According to r²SCAN, with a whole hole, Zn2SiO5 (Imm2) (element: O, hole: whole) has a first inflection of the O K edge with a whole hole of 532.1 eV, a first peak of the O K edge with a whole hole of 532.5 eV, a cross-section at the first peak of the O K edge with a whole hole of 0.684 Mb and a tallest peak of the O K edge with a whole hole of 534.6 eV.